{"compound": "polar o-Hf0.5Zr0.5O2 with 12.5% of the cations replaced by Ce", "system": "(001)-oriented film at +2% epitaxial strain, biaxial, one Hf14Zr14Ce4O64 special quasirandom structure, uniform switching through the t-phase", "method": "r2SCAN+rVV10", "remark": "not checked against measurements", "energy of the switched state referenced to the as-built state, dopants staying on the same sites [meV per formula unit]": 2.7, "½ΔP on switching, c-axis component [μC cm⁻²]": 41.3}
{"compound": "ZrO2 in the polar orthorhombic Pca2_1 structure with La replacing 6.25% of the cations and O vacancies on 1.56% (compensating) and 3.12% (uncompensated) of the O sites", "system": "zero external stress, one special quasi-random Zr30La2O61 cell, domain-wall-free switching with interchange of the spacer and polar layers", "method": "LDA", "remark": "not checked against measurements; an electronic state is unsure", "energy of the switched state referenced to the as-built state, dopants staying on the same sites [meV per formula unit]": 28.3}
{"compound": "polar orthorhombic (Pca21) ZrO2 with Y on 6.25% of the cation sites and Cl on 3.12% of the anion sites", "system": "stress-free, one quasi-random Zr30Y2O62Cl2 cell, uniform polarization reversal with the polar and spacer layers swapping roles", "method": "LDA", "remark": "not checked against measurements", "energy of the switched state referenced to the as-built state, dopants staying on the same sites [meV per formula unit]": 60.2, "½ΔP on switching, c-axis component [μC cm⁻²]": 48.0}
{"compound": "polar orthorhombic (Pca21) HfO2 with C on 1.56% of the anion sites and compensating vacancies on 1.56% of the O sites", "system": "stress-free, Hf32CO62 cell, uniform polarization reversal with the polar and spacer layers swapping roles", "method": "r²SCAN", "remark": "not checked against measurements", "energy of the switched state referenced to the as-built state, dopants staying on the same sites [meV per formula unit]": 12.6, "½ΔP on switching, c-axis component [μC cm⁻²]": 47.7}
{"compound": "Y-substituted polar orthorhombic HfO2 with Y on 6.25% of cation sites and 1.56% of the O sites vacant to compensate it", "system": "(001)-oriented film at +2% epitaxial strain, biaxial, one Hf30Y2O63 special quasirandom structure, uniform switching through the t-phase", "method": "GGA-PBEsol", "remark": "not checked against measurements; the tetragonal structure is no minimum here, so the path may pass by others", "energy of the switched state referenced to the as-built state, dopants staying on the same sites [meV per formula unit]": 14.1, "½ΔP on switching, c-axis component [μC cm⁻²]": 42.9}
{"compound": "ZrO2 in the polar orthorhombic Pca2_1 structure with Sc replacing 6.25% of the cations and O vacancies on 1.56% (compensating) and 3.12% (uncompensated) of the O sites", "system": "stress-free, one Zr30Sc2O61 SQS, homogeneous ferroelectric reversal along the tetragonal-mediated path", "method": "LDA", "remark": "not checked against measurements", "energy of the switched state referenced to the as-built state, dopants staying on the same sites [meV per formula unit]": 9.5, "½ΔP on switching, c-axis component [μC cm⁻²]": 52.0}
{"compound": "polar o-ZrO2 with 12.5% of the cations replaced by Ti", "system": "uniform switching with polar-spacer interchange, (001) film, ε_biax = +2%, one quasirandom Zr28Ti4O64 cell", "method": "r2SCAN+rVV10", "remark": "not checked against measurements", "energy of the switched state referenced to the as-built state, dopants staying on the same sites [meV per formula unit]": -4.1, "½ΔP on switching, c-axis component [μC cm⁻²]": 33.9}
{"compound": "Zn-substituted polar orthorhombic Hf0.5Zr0.5O2 with Zn on 3.12% of cation sites and 1.56% of the O sites vacant to compensate it", "system": "uniform switching with polar-spacer interchange, (111) film, ε_biax = +2%, one quasirandom Zr16Hf15ZnO63 cell", "method": "LDA", "remark": "not checked against measurements", "energy of the switched state referenced to the as-built state, dopants staying on the same sites [meV per formula unit]": 12.7, "½ΔP on switching, c-axis component [μC cm⁻²]": 48.0}
{"compound": "polar orthorhombic (Pca21) ZrO2 with La on 6.25% of the cation sites and Ta on 6.25% of the cation sites", "system": "(001)-oriented film at +2% epitaxial strain, biaxial, one Zr28La2Ta2O64 special quasirandom structure, uniform switching through the t-phase", "method": "r2SCAN+rVV10", "remark": "not checked against measurements; the tetragonal structure is distorted", "energy of the switched state referenced to the as-built state, dopants staying on the same sites [meV per formula unit]": -6.9, "½ΔP on switching, c-axis component [μC cm⁻²]": 42.0}
{"compound": "polar orthorhombic (Pca21) Hf0.5Zr0.5O2 with Ga on 3.12% of the cation sites and P on 3.12% of the cation sites", "system": "stress-free, one quasi-random Hf15Zr15GaPO64 cell, uniform polarization reversal with the polar and spacer layers swapping roles", "method": "GGA-PBEsol", "remark": "not checked against measurements", "energy of the switched state referenced to the as-built state, dopants staying on the same sites [meV per formula unit]": -8.7, "½ΔP on switching, c-axis component [μC cm⁻²]": 45.2}
{"compound": "polar orthorhombic (Pca21) Hf0.5Zr0.5O2 with Sc on 6.25% of the cation sites and W on 3.12% of the cation sites", "system": "zero external stress, one special quasi-random Zr15Hf14Sc2WO64 cell, domain-wall-free switching with interchange of the spacer and polar layers", "method": "GGA-PBEsol", "remark": "not checked against measurements", "energy of the switched state referenced to the as-built state, dopants staying on the same sites [meV per formula unit]": 1.4, "½ΔP on switching, c-axis component [μC cm⁻²]": 54.0}
{"compound": "Al,H-codoped polar orthorhombic Hf0.5Zr0.5O2 (Pca2₁) with Al on 3.12% of cation sites and H on 1.56% of anion sites", "system": "zero external stress, one special quasi-random Zr16Hf15AlO63H cell, domain-wall-free switching with interchange of the spacer and polar layers", "method": "r2SCAN+rVV10", "remark": "not checked against measurements", "energy of the switched state referenced to the as-built state, dopants staying on the same sites [meV per formula unit]": 18.0, "½ΔP on switching, c-axis component [μC cm⁻²]": 51.7}
{"compound": "polar orthorhombic (Pca21) ZrO2 with N on 3.12% of the anion sites and compensating vacancies on 1.56% of the O sites", "system": "(111) film strained +2% biaxially, Zr32O61N2 model cell, polarization reversed uniformly by way of the tetragonal structure", "method": "r2SCAN+rVV10", "remark": "not checked against measurements; the tetragonal structure is distorted", "energy of the switched state referenced to the as-built state, dopants staying on the same sites [meV per formula unit]": 6.8, "½ΔP on switching, c-axis component [μC cm⁻²]": 43.2, "spontaneous polarization along the film normal [μC cm⁻²]": 24.5}
{"compound": "polar orthorhombic (Pca21) HfO2 with N on 3.12% of the anion sites and H on 3.12% of the anion sites", "system": "stress-free, Hf32O60N2H2 cell, uniform polarization reversal with the polar and spacer layers swapping roles", "method": "r2SCAN+rVV10", "remark": "not checked against measurements", "energy of the switched state referenced to the as-built state, dopants staying on the same sites [meV per formula unit]": 38.4, "½ΔP on switching, c-axis component [μC cm⁻²]": 52.4}